Computed values

With DFT-PBEsol, we obtain for intermetallic FePtAu4 (space group C2/m, no. 12) a theoretical energy gap of 0.00 eV.